Calculated properties

According to r2SCAN, Ge on the In site (Ge(In)) in Mg2La3In (C2/m) (1 in 4) has a ΔE_sub of -0.42 eV.

According to PET-OMat-S (machine-learned potential), Mn on the Ta site (Mn(Ta)) in Ta2GaC MAX phase (1 in 16) has a ΔE_sub of 1.19 eV.

At the HSE06 level, Au substituting for Hg in Hg3AsS4Br (P63mc) (1 in 12) (remark: doubtful: it includes the strain energy of another functional's geometry) shows a ΔE_sub of 1.67 eV.

At the r²SCAN+rVV10 level, Sb substituting for S in Nb2W2STe7 (P3m1) (1 in 4) shows a ΔE_sub of 1.64 eV.

At the HSE06 level, Ba on the Rb site (Ba(Rb)) in RbAuTe (P6_3/mmc) (1 in 8) (remark: doubtful: it includes the strain energy of another functional's geometry) shows a ΔE_sub of -0.76 eV.

At the MS-PBEl level, In substituting for Sn in VPd9Sn2 (P4/mmm) (1 in 4) (remark: doubtful: it includes the strain energy of another functional's geometry) shows a ΔE_sub of 0.23 eV.

According to LDA, Zn on the Al site (Zn(Al)) (next to 2 N) in Al3NP2 (Imm2) (1 in 27) (remark: doubtful: it includes the strain energy of another functional's geometry) has a ΔE_sub of 1.41 eV.

According to mBEEF, Si on the P site (Si(P)) in ordered In0.75Ga0.25P0.25Sb0.75 (R3m) (1 in 4) (remark: doubtful: it includes the strain energy of another functional's geometry) has a ΔE_sub of 1.17 eV.

At the TM level, V substituting for Sc in YScO2 (R-3m) (1 in 7) (remark: doubtful: it includes the strain energy of another functional's geometry) shows a ΔE_sub of 2.37 eV.

At the SevenNet-0 (machine-learned potential) level, Si substituting for Al (site 2 of 3) in Al2S3 (R-3) (1 in 16) shows a ΔE_sub of 1.93 eV.

At the r2SCAN level, Pt substituting for Se (site 1 of 3) in HfSe3 (P21/m) (1 in 24) (remark: doubtful: it includes the strain energy of another functional's geometry) shows a ΔE_sub of 1.21 eV.

At the HSE06 level, Ag on the Au site (Ag(Au)) in Pt6AuGa (P4/mmm) (1 in 4) (remark: doubtful: it includes the strain energy of another functional's geometry) shows a ΔE_sub of -0.13 eV.

According to PBEsol, Sb on the Se site (Sb(Se)) (site 2 of 2) in ordered ZnS0.375Se0.25Te0.375 (Pm) (1 in 4) has a ΔE_sub of 1.93 eV.

At the r2SCAN level, Mn on the Ti site (Mn(Ti)) (next to 2 Ge, 2 Mo, 3 Si and 4 Ti) in Ti5Mo5Ge3Si3 (Cm) (1 in 10) shows a ΔE_sub of 1.32 eV.

According to BEEF-vdW, Fe on the Pt site (Fe(Pt)) in Y2Pt2Sn (P4/mbm) (1 in 12) (remark: doubtful: it includes the strain energy of another functional's geometry) has a ΔE_sub of 2.59 eV.

According to HSE06, P on the S site (P(S)) in Ge6SSeTe4 (P3m1) (1 in 4) (remark: doubtful: it includes the strain energy of another functional's geometry) has a ΔE_sub of 0.88 eV.

According to LDA, Sb at a substitutional site (Sb(Bi)) in α-Bi (1 in 32) has a ΔE_sub of 0.03 eV.

According to SevenNet-l3i5 (machine-learned potential), S on the O site (S(O)) (site 2 of 4) in Sc2ZnO4 (R3m) (1 in 16) has a ΔE_sub of 3.55 eV.

According to PET-OMat-S (machine-learned potential), Au on the In site (Au(In)) (11-fold site) in Pt2In3 (P-3m1) (1 in 18) has a ΔE_sub of 0.36 eV.

At the LDA level, Ge on the Se site (Ge(Se)) in Ag3NO3Se (R3c) (1 in 4) (remark: doubtful: it includes the strain energy of another functional's geometry) shows a ΔE_sub of -2.48 eV.

At the AM05 level, Cs on the K site (Cs(K)) (next to 6 Br) in K5HBr4 (I4/mmm) (1 in 15) shows a ΔE_sub of -0.01 eV.

According to SevenNet-0+D3(BJ) (machine-learned potential), Zr on the Ti site (Zr(Ti)) in Mg2TiO4 (P4_122) (1 in 4) has a ΔE_sub of -0.20 eV.

According to r²SCAN+SOC, Nb on the Ta site (Nb(Ta)) (next to 2 Mo, 2 Ta and 4 W) in Ta3W3Mo2 (Amm2) (1 in 12) (remark: doubtful: it includes the strain energy of another functional's geometry) has a ΔE_sub of 0.08 eV.

At the PBEsol level, O on the N site (O(N)) in MgLa4N (P-1) (1 in 6) shows a ΔE_sub of -2.69 eV.